one Ru-for-Al substitution 4.0 Å deep in Al3Ti(110) with Al termination | rev-vdW-DF2 (remark: this method missed its lab check on pure metals) | formation energy of substitutional Ru on the Al site (referenced to the elemental solids) 0.81 eV
Ni in place of one Rh atom 0.2 Å below the Al/Rh-terminated RhAl(110) surface | BEEF-vdW on rescaled rev-vdW-DF2 geometries (remark: the same calculation in rev-vdW-DF2 missed its lab check on pure metals) | substitutional defect formation energy E_f (μ_Ni from ferromagnetic bulk Ni, μ_Rh from bulk Rh) 0.81 eV | solute segregation energy (zero at the corresponding site 4.3 Å deep, negative where this site is more stable) -0.29 eV
one fluorine atom incorporated on the ruthenium sublattice of RuAl at 4.3 Å below the aluminum-terminated (100) face, relaxed F position: off-site | rev-vdW-DF2 (remark: this method missed its lab check on pure metals) | incorporation energy of F in place of Ru (F supplied by gaseous HF minus ½ H2, displaced atom going to crystalline Ru) 2.08 eV
Sn on W's site in amorphous WN, mean over sites | PBEsol on r²SCAN geometries (remark: not checked against measurements; a learned potential made the glass) | E_f of the substitutional defect relative to bulk Sn and bulk W 2.48 eV
one Sb-for-Al substitution 5.3 Å deep in Al3Ta(110) with Al termination | BEEF-vdW on rescaled rev-vdW-DF2 geometries (remark: the same calculation in rev-vdW-DF2 missed its lab check on pure metals) | substitutional incorporation energy (Sb source: gaseous SbH3 minus 3/2 H2, Al sink: crystalline Al) 0.21 eV
C in place of one Si atom in the top plane of the Si-terminated C49-TiSi2(021) surface, axes a < c < b | r²SCAN+rVV10 on rescaled rev-vdW-DF2 geometries (remark: the same calculation in rev-vdW-DF2 missed its lab check on pure metals; the real surface would probably be partly covered by its own adatoms) | substitutional incorporation energy (C supplied by gaseous CH4 minus 2 H2, displaced Si going to crystalline Si) 2.20 eV | solute segregation energy (zero at the corresponding site 5.4 Å deep, negative where this site is more stable) -0.86 eV
P at an Ti site in a-Ti42C17N41, site average | r²SCAN (remark: not checked against measurements; a learned potential made the glass) | E_f of the substitutional defect relative to bulk P and bulk Ti 3.87 eV
substitutional Al at the Ni site 3.3 Å below the Ni/Si-terminated NiSi(010) surface, unit cell with b < a < c | rev-vdW-DF2 (remark: this method missed its lab check on pure metals) | formation energy of substitutional Al on the Ni site, referenced to solid Al and ferromagnetic solid Ni 1.91 eV | solute segregation energy (zero at the corresponding site 5.0 Å deep, negative where this site is more stable) -0.07 eV
Ti in place of one Si atom in the top plane of the Ru/Si-terminated CsCl-type RuSi(110) surface | RPBE on rescaled rev-vdW-DF2 geometries (remark: the same calculation in rev-vdW-DF2 missed its lab check on pure metals) | formation energy of substitutional Ti on the Si site (referenced to the elemental solids) -0.38 eV | solute segregation energy (zero at the corresponding site 4.2 Å deep, negative where this site is more stable) 0.48 eV
substitutional C at a site 1.4 Å below the Mo(100) surface, optimized geometry has C off its nominal site | BEEF-vdW on rescaled rev-vdW-DF2 geometries (remark: the same calculation in rev-vdW-DF2 missed its lab check on pure metals; metastable, as a structure with a displaced host atom lies lower) | substitutional incorporation energy (C supplied by gaseous CH4 minus 2 H2, displaced Mo going to crystalline Mo) 2.22 eV | solute segregation energy (zero at the corresponding site 4.6 Å deep, negative where this site is more stable) -1.65 eV
one Mo-for-Si substitution 3.0 Å deep in NiSi2(111) with Si termination, optimized geometry has Mo off its nominal site | BEEF-vdW on rescaled rev-vdW-DF2 geometries (remark: the same calculation in rev-vdW-DF2 missed its lab check on pure metals) | formation energy of substitutional Mo on the Si site (referenced to the elemental solids) 0.70 eV | solute segregation energy (zero at the corresponding site 4.6 Å deep, negative where this site is more stable) 0.11 eV
Ge in place of one Al atom 4.7 Å below the Al(111) surface | BEEF-vdW on rescaled rev-vdW-DF2 geometries (remark: the same calculation in rev-vdW-DF2 missed its lab check on pure metals) | formation energy of substitutional Ge on the Al site (referenced to the elemental solids) 0.51 eV
Zn in place of one Co atom in the top plane of the ferromagnetic Co(0001) surface | r²SCAN+rVV10 on rescaled rev-vdW-DF2 geometries (remark: the same calculation in rev-vdW-DF2 missed its lab check on pure metals) | formation energy of substitutional Zn on the Co site, referenced to solid Zn and ferromagnetic solid Co -0.43 eV | solute segregation energy (zero at the corresponding site 4.0 Å deep, negative where this site is more stable) -0.69 eV
substitutional Sn atom in the top layer of W(110) | BEEF-vdW on rescaled rev-vdW-DF2 geometries (remark: the same calculation in rev-vdW-DF2 missed its lab check on pure metals) | energy change on replacing one tungsten atom with tin (source: solid α-tin, sink: solid tungsten) -1.24 eV | solute segregation energy (zero at the corresponding site 4.4 Å deep, negative where this site is more stable) -3.12 eV
Ge in place of one Co atom 0.7 Å below the Si-terminated CoSi2(111) surface, Ge relaxes off the site | BEEF-vdW on rescaled rev-vdW-DF2 geometries (remark: the same calculation in rev-vdW-DF2 missed its lab check on pure metals; the thin clean slab is slightly more stable with its upper planes slid) | formation energy of substitutional Ge on the Co site, referenced to solid Ge and ferromagnetic solid Co 1.18 eV | solute segregation energy (zero at the corresponding site 3.8 Å deep, negative where this site is more stable) -1.24 eV
Ir on Pd's site in amorphous Pd78Cu6Si16, mean over sites | RPBE on r²SCAN geometries (remark: not checked against measurements; a learned potential made the glass) | E_f of the substitutional defect relative to bulk Ir and bulk Pd 0.82 eV
substitutional B at a top-layer Si site of Co/Si-terminated CoSi(100) | BEEF-vdW on rescaled rev-vdW-DF2 geometries (remark: the same calculation in rev-vdW-DF2 missed its lab check on pure metals; the clean slab may be magnetic) | substitutional incorporation energy (B source: gaseous BH3 minus 3/2 H2, Si sink: crystalline Si) 0.44 eV
substitutional Ru at a site 4.3 Å below the Rh(111) surface | rev-vdW-DF2 (remark: this method missed its lab check on pure metals) | formation energy of substitutional Ru on the Rh site (referenced to the elemental solids) 0.02 eV
Ga in place of one Cu atom in the top plane of the Cu(110) surface | BEEF-vdW on rescaled rev-vdW-DF2 geometries (remark: the same calculation in rev-vdW-DF2 missed its lab check on pure metals) | substitutional incorporation energy (Ga source: gaseous GaH3 minus 3/2 H2, Cu sink: crystalline Cu) -2.07 eV | solute segregation energy (zero at the corresponding site 3.7 Å deep, negative where this site is more stable) -0.39 eV
substitutional Sb atom in the top layer of Pd(100) | rev-vdW-DF2 (remark: this method missed its lab check on pure metals) | substitutional incorporation energy (Sb source: gaseous SbH3 minus 3/2 H2, Pd sink: crystalline Pd) -4.08 eV | solute segregation energy (zero at the corresponding site 3.9 Å deep, negative where this site is more stable) -0.61 eV
Ta in place of one Si atom 0.6 Å below the Si-terminated hexagonal MoSi2(10-11) surface | r²SCAN+rVV10 on rescaled rev-vdW-DF2 geometries (remark: the same calculation in rev-vdW-DF2 missed its lab check on pure metals) | formation energy of substitutional Ta on the Si site (referenced to the elemental solids) 1.00 eV | solute segregation energy (zero at the corresponding site 4.5 Å deep, negative where this site is more stable) -0.77 eV
substitutional Zn atom in the top layer of Ru(10-10) | r²SCAN+rVV10 on rescaled rev-vdW-DF2 geometries (remark: the same calculation in rev-vdW-DF2 missed its lab check on pure metals) | formation energy of substitutional Zn on the Ru site (referenced to the elemental solids) -1.05 eV | solute segregation energy (zero at the corresponding site 4.6 Å deep, negative where this site is more stable) -1.48 eV
substitutional Sn at a lattice site 2.2 Å below the stepped Ir(211) surface | rev-vdW-DF2 (remark: this method missed its lab check on pure metals) | energy change on replacing one iridium atom with tin (source: solid α-tin, sink: solid iridium) 0.42 eV | solute segregation energy (zero at the corresponding site 4.6 Å deep, negative where this site is more stable) -0.42 eV
As in place of one Si atom 5.0 Å below the Si/Ti-terminated TiSi(210) surface, axes b < c < a | rev-vdW-DF2 (remark: this method missed its lab check on pure metals) | substitutional incorporation energy (As source: gaseous AsH3 minus 3/2 H2, Si sink: crystalline Si) -0.58 eV